Simulation summary

B₂BaH₂O₅ (space group #13) | DFT-r2SCAN | VB1–VB2 splitting: 0.00 eV
Fe₃InRh₄ (space group #123) | DFT-r2SCAN | slope of ln(magnetic moment) vs. ln(volume): 0.33 | bulk modulus: 199 GPa
UPd2Sn (space group Pnma) | DFT-r2SCAN | magnitude of ms(U) with SOC: 2.14 Bohr magnetons
C₁₃H₁₁N₃O₅ (space group #4) | r2SCAN+rVV10 | VB1–VB2 splitting: 0.00 eV